DFT results

Task: estimate the optB88-vdW on rev-vdW-DF2 geometries result for an ordered monolayer of the amine C6H7N (R-NH2 → RNH2*, R = phenyl) on clean rutile GeO₂(110) (2.8 molecules per square nanometre, with 1 in the computational cell) (remark: not checked against measurements; sensitive to the slab's thickness).
Answer: per-molecule reaction energy ΔEr (from the uncoated surface and gaseous reactant, ΔEr < 0 favorable) -2.12 eV

Task: estimate the BEEF-vdW on rev-vdW-DF2 geometries result for an ordered monolayer of the sulfonic acid C8H18O3S (R-SO3H → RSO3* + H*, R = octyl, H* on a surface anion) on (001) face of bare monoclinic ZrO₂ (2.48 molecules per square nanometre, with 2 in the computational cell) (remark: not checked against measurements; the surface may rebuild to a lower form; includes a rearrangement of the surface).
Answer: per-molecule reaction energy ΔEr (from the uncoated surface and gaseous reactant, ΔEr < 0 favorable) -2.72 eV